Simulation summary

yttrium cobaltite (R-3c) by LDA => ρ 6.719 g/cm3, average nearest-neighbour interatomic distance 1.942 Å, a-axis lattice constant 5.287 Å, lattice constant c 12.00 Å, mean Y–neighbor distance (9 nearest neighbors) 2.433 Å
Nb2CS2 (R-3m), sheet, 2 layers by PBE+D3(BJ) => electron work function 5.5 eV
ordered Sn0.2Ge0.8 (Cm), neutral V_{Sn} center, 30-atom cell, Ge-rich by PBE (remark: doubtful: it includes the strain energy of another functional's geometry) => formation enthalpy 1.8 eV
W-Mo compound W2Mo (Fmmm), (001) slab, 13.5 Å film by PW91+SOC => DOS near E_F (about ±0.2 eV) 0.643 states/eV per atom
Au-Ag-In compound Au3AgIn (P3m1) by r²SCAN => DOS near E_F (about ±0.2 eV) 0.315 states/eV per atom
aluminum gallium selenide AlGa5Se6, isolated sheet by HSE06 (remark: doubtful) => ionisation energy 6.3 eV
C1 Si9(11-20) slab (R3m), 7.4 Å film by r²SCAN (remark: doubtful) => DOS near E_F (about ±0.2 eV) 0.145 states/eV per atom
Ga1 In3 Se2 Te2 (P3m1), neutral Se_{Te} center (next to 3 In), 32-atom cell, from the pure elements by PBE+D3(BJ) => formation enthalpy -0.5 eV
Fe-Pt-Ni compound Fe6PtNi (P4/mmm), neutral V_{Fe} center (next to 10 Fe and 4 Pt), 32-atom cell by PBE => DOS near E_F (about ±0.4 eV) 0.920 states/eV per atom, degree of spin polarisation around E_F -64.08 %, cell spin magnetic moment 68.36 Bohr magnetons, largest local spin magnetic moment μ_spin 2.927 Bohr magnetons
BiScTe3 (Cm) by PBE+D3(BJ) => shear modulus (VRH average) 23.18 GPa, Young's modulus (Voigt–Reuss–Hill average) 57.51 GPa, Poisson's ratio (Voigt–Reuss–Hill average) 0.240
Cr-Fe-Al compound CrFe2Al (Fm-3m), (110) slab, 7.9 Å film by PBEsol (remark: doubtful) => average nearest-neighbour interatomic distance 2.334 Å, z_max − z_min of the slab's atomic positions 6.469 Å, shortest interatomic distance 2.297 Å
tantalum vanadium phosphide TaV3P4 (Cm) by LDA => DOS near E_F (about ±0.4 eV) 0.363 states/eV per atom
ordered Ga0.8Al0.2Sb (Imm2) by PBEsol (remark: without LO-TO splitting) => highest Γ-point phonon frequency 315 cm^-1
Ag-In-Cu-Sn compound AgInCuSn (Pmn21), (100) slab, 6.2 Å film by LDA (remark: doubtful) => DOS near E_F (about ±0.2 eV) 0.448 states/eV per atom
platinum disulfide (P-3m1), isolated sheet, 3 layers by PBE+D3(BJ) => cleavage energy E_cl 0.6 J/m2
YSc2In2N5 (C2/m), (100) surface, 18.7 Å film by PBE (remark: doubtful: it includes the strain energy of another functional's geometry) => surface energy γ 2.1 J/m2
SnHfO4 (Cmmm), (100) surface, 10.2 Å film by LDA => conduction band minimum below the vacuum level 6.5 eV
HfGeSi2N4O2 (P1) by PBE => theoretical E_gap 3.7 eV
Fe3CoNi2 (Pmmm), (110) surface, 6.2 Å film by PET-OMat-S (machine-learned potential) => surface energy γ 2.1 J/m2
tantalum disilicide, (0001) thin film, about 11 Å thick, with Mo for the outermost Ta by PBEsol => DOS near E_F (about ±0.2 eV) 0.574 states/eV per atom
tetragonal LaC2 (I4/mmm), (100) surface, 3.9 Å film by PBE (remark: doubtful: it includes the strain energy of another functional's geometry) => surface energy γ 1.0 J/m2
S1 Sb2 Te2 (P1), Sn_{Sb} center (site 4 of 6), 1 in 12 by PBE+D3 (remark: doubtful) => substitutional energy -0.3 eV
Ir-Cu compound IrCu5 (C2/m), (100) slab, 18.8 Å film by r²SCAN => DOS near E_F (about ±0.2 eV) 0.523 states/eV per atom
Ge5 Si1(100) slab (Imm2), 8.1 Å film, hydrogen-capped by PBE => ionisation energy 4.5 eV